LaNi3Al9 [R32], (01-12) face, outermost layer a half-occupied layer of Al, subsurface Al
functional: r2SCAN
surface energy: 1.7 J/m²

La2Fe2S5 [Cmc21], (1 0 0) face, outermost layer La2Fe2S5, subsurface La2Fe2S5, from the bulk band edges
functional: HSE06
IP: 4.8 eV